Computed values

formula, space group, case, method, result, measured
orthorhombic Pt2Ni, Immm, ferromagnetic (001) sheets with alternating magnetization, DFT (r2SCAN), density 17.77 g/cm³; mean distance to the nearest neighbour 2.649 Å, -
YTaBi2O8, Immm, -, DFT (r2SCAN), density 7.917 g/cm³; mean distance to the nearest neighbour 2.071 Å; lattice constant a 7.029 Å; lattice constant b 7.155 Å; lattice constant c 13.61 Å, -
rhombohedral ordered Mg0.25Cd0.75S, R3m, -, hybrid DFT (HSE06), density 4.099 g/cm³; mean distance to the nearest neighbour 2.510 Å; lattice constant a 4.124 Å; lattice constant c 40.40 Å; mean distance from the S site to its 4 nearest neighbours 2.526 Å, -
InCdCrBr6, P312, -, DFT-PBEsol, density 4.547 g/cm³; mean distance to the nearest neighbour 2.602 Å; lattice constant a 6.825 Å; lattice constant c 6.868 Å; mean distance from the In site to its 6 nearest neighbours 3.179 Å, -
orthorhombic NbV2As, Cmcm, -, DFT (r2SCAN), density 7.475 g/cm³; mean distance to the nearest neighbour 2.506 Å; lattice constant a 3.370 Å; lattice constant b 9.442 Å; lattice constant c 7.531 Å; mean distance from the As site to its 9 nearest neighbours 2.537 Å, -
triclinic Ta2Nb2GeP7, P1, -, DFT (r2SCAN), density 7.106 g/cm³; mean distance to the nearest neighbour 2.492 Å; lattice constant a 4.740 Å; lattice constant b 6.548 Å; lattice constant c 6.962 Å; mean distance from the Ge site to its first shell of neighbours 2.366 Å, -
orthorhombic W2Ru3IrCo2, Pmm2, -, DFT (r2SCAN), density 15.27 g/cm³; mean distance to the nearest neighbour 2.615 Å; lattice constant a 3.766 Å; lattice constant b 3.783 Å; lattice constant c 7.486 Å; mean distance from the W site to its 12 nearest neighbours 2.662 Å, -
rhombohedral Al4B3N3As4, R3m, -, DFT (r2SCAN), density 4.250 g/cm³; mean distance to the nearest neighbour 1.955 Å; lattice constant a 2.845 Å; lattice constant c 80.60 Å; mean distance from the N site to its 4 nearest neighbours 1.782 Å, -
cubic ReFeCoGe, F-43m, -, DFT (r2SCAN), density 12.45 g/cm³; mean distance to the nearest neighbour 2.530 Å; lattice constant a 5.842 Å; mean distance from the Re site to its 8 nearest neighbours 2.530 Å, -
orthorhombic MgIr2Al2, Pmmn, -, DFT (r2SCAN), density 9.588 g/cm³; mean distance to the nearest neighbour 2.527 Å; lattice constant a 4.158 Å; lattice constant b 4.261 Å; lattice constant c 9.046 Å; mean distance from the Al site to its first shell of neighbours 2.734 Å, -
rhombohedral Sc2Se2Te, R3m, -, r²SCAN+rVV10, density 4.836 g/cm³; mean distance to the nearest neighbour 2.736 Å; lattice constant a 3.925 Å; lattice constant c 28.99 Å; mean distance from the Sc site to its 6 nearest neighbours 2.782 Å, -
rhombohedral NaCdF3, R3c, -, DFT-PBEsol, density 4.463 g/cm³; mean distance to the nearest neighbour 2.211 Å; lattice constant a 5.744 Å; mean distance from the Cd site to its 6 nearest neighbours 2.234 Å, -
rhombohedral MgLu2SiSe6, R-3, -, DFT (r2SCAN), density 6.051 g/cm³; mean distance to the nearest neighbour 2.583 Å; lattice constant a 6.840 Å; lattice constant c 17.80 Å; mean distance from the Lu site to its 6 nearest neighbours 2.806 Å, -
cubic BaPbHf2O6, Fm-3m, -, hybrid DFT (HSE06), density 9.239 g/cm³; mean distance to the nearest neighbour 2.249 Å; lattice constant a 8.307 Å; mean distance from the Pb site to its 12 nearest neighbours 2.937 Å, -
orthorhombic Sn2H6Cl5SeTa, Cmc2_1, -, HSE06+D3, density 3.221 g/cm³; mean distance to the nearest neighbour 2.004 Å; lattice constant a 8.986 Å; lattice constant b 14.03 Å; lattice constant c 11.13 Å; mean distance from the Sn site to its 3 nearest neighbours 1.692 Å, -
hexagonal CuS, P6_3/mmc, -, DFT (r2SCAN), density 5.409 g/cm³; mean distance to the nearest neighbour 2.452 Å; lattice constant a 3.553 Å; lattice constant c 5.369 Å; shortest distance from Cu to another atom 2.452 Å, "CuS (covellite, P63/mmc): density = 4.8 g/cm³"
monoclinic Ti4Co2LiIn4, P2/m, -, DFT (r2SCAN), density 6.667 g/cm³; mean distance to the nearest neighbour 2.549 Å; lattice constant a 7.351 Å; lattice constant b 3.072 Å; lattice constant c 8.556 Å; β of the conventional cell 91.18 °, -
tetragonal VIrGe, P-42m, -, DFT (r2SCAN), density 10.59 g/cm³; mean distance to the nearest neighbour 2.501 Å; lattice constant a 5.898 Å; lattice constant c 5.692 Å; mean distance from the V site to its first shell of neighbours 2.614 Å, -
rhombohedral Cd2In3MnS8, R-3m, -, DFT (r2SCAN), density 4.643 g/cm³; mean distance to the nearest neighbour 2.534 Å; lattice constant a 7.669 Å; lattice constant c 18.55 Å; mean distance from the Cd site to its 4 nearest neighbours 2.538 Å, -
monoclinic HfZr3Si2Ge2, Pm, -, DFT (r2SCAN), density 7.526 g/cm³; mean distance to the nearest neighbour 2.638 Å; lattice constant a 5.333 Å; lattice constant b 3.837 Å; lattice constant c 7.047 Å; β of the conventional cell 90.11 °, -
KAcCl4, Imma, -, hybrid DFT (HSE06), density 3.586 g/cm³; mean distance to the nearest neighbour 2.996 Å; lattice constant a 10.23 Å; lattice constant b 14.34 Å; lattice constant c 10.30 Å, -
ScHOSe, P21/m, -, DFT (r2SCAN), density 4.066 g/cm³; mean distance to the nearest neighbour 1.699 Å; lattice constant a 5.449 Å; lattice constant b 3.756 Å; lattice constant c 6.150 Å; β of the conventional cell 113.8 °, -
CuAu3Ag2In4Sn2, Pmm2, -, DFT (r2SCAN), density 9.676 g/cm³; mean distance to the nearest neighbour 2.736 Å; lattice constant a 4.576 Å; lattice constant b 9.294 Å; lattice constant c 6.322 Å, -
cubic IrRhZnAl, P-43m, -, DFT (r2SCAN), density 12.07 g/cm³; mean distance to the nearest neighbour 2.574 Å; lattice constant a 5.974 Å, -
tetragonal Cu4S3, I4_1/amd, -, DFT (r2SCAN), density 4.351 g/cm³; mean distance to the nearest neighbour 2.180 Å; lattice constant a 6.768 Å; lattice constant c 11.68 Å; mean distance from the S site to its 4 nearest neighbours 2.236 Å, -
cubic Mn4Ru8SbAs3, Pm-3m, under uniaxial strain of -2.25% in the [001] direction, DFT-PBEsol, density 10.58 g/cm³; mean distance to the nearest neighbour 2.568 Å; shortest distance from Ru to its first shell of neighbours 2.538 Å; longest distance from Ru to its first shell of neighbours 3.104 Å; mean transverse strain 0.787 %, -
monoclinic Au3I2ClBr6, C2/m, -, DFT (r2SCAN), density 5.944 g/cm³; mean distance to the nearest neighbour 2.650 Å; lattice constant a 7.979 Å; lattice constant b 11.56 Å; lattice constant c 9.139 Å; β of the conventional cell 115.7 °, -
orthorhombic Mg3ScTe4, Cmmm, -, DFT-PBEsol, density 5.068 g/cm³; mean distance to the nearest neighbour 2.948 Å; lattice constant a 8.458 Å; lattice constant b 11.85 Å; lattice constant c 4.109 Å; mean distance from the Sc site to its 6 nearest neighbours 2.949 Å, -
tetragonal FePd6Sb, P4/mmm, -, DFT-PBEsol, density 11.34 g/cm³; mean distance to the nearest neighbour 2.718 Å; lattice constant a 3.917 Å; lattice constant c 7.787 Å; mean distance from the Pd site to its 12 nearest neighbours 2.765 Å, -
monoclinic Hf2TiWC4, C2/m, -, DFT (r2SCAN), density 11.75 g/cm³; mean distance to the nearest neighbour 2.213 Å; lattice constant a 10.52 Å; lattice constant b 3.168 Å; lattice constant c 5.484 Å; β of the conventional cell 100.2 °, -
Pd6SiSb, P4/mmm, -, DFT-PBEsol, density 10.99 g/cm³; mean distance to the nearest neighbour 2.704 Å; lattice constant a 3.916 Å; lattice constant c 7.768 Å; mean distance from the Pd site to its 12 nearest neighbours 2.762 Å, -
orthorhombic Co2PtCu4, Imm2, -, DFT-PBEsol, density 11.46 g/cm³; mean distance to the nearest neighbour 2.493 Å; lattice constant a 2.580 Å; lattice constant b 3.572 Å; lattice constant c 17.83 Å; mean distance from the Cu site to its 12 nearest neighbours 2.543 Å, -